We ran RPBE//r2SCAN+rVV10 on the etch step (*O)3SiF + HF(g) → (*O)2SiF2 + *OH (HF breaking the Si-O back bond; biaxially strained by -4%) on SiO2(101) surface in the α-cristobalite phase with a silanol number of 4.9 OH/nm² (single silanols) (cell area 1.50 nm²) (remark: not checked against measurements) and found that its binding energy of the reactant to the surface (negative if bound) is -0.38 eV, its product energy relative to the separated reactants is 0.62 eV and its reaction energy from separated reactants to product at the most favorable site found is -0.11 eV.